At the HSE06 level, neutral Cu on the Ga site in tetragonal CuHg$_2$GaSe$_4$ (#121) (simulation box of 32 atoms) shows a calculated width of the largest electronic gap close to E$_F$ of 0.312 eV, a calculated highest occupied to lowest unoccupied eigenvalue gap of 0.000 eV and a largest local spin magnetic moment μ$_{spin}$ of 0.000 Bohr magnetons.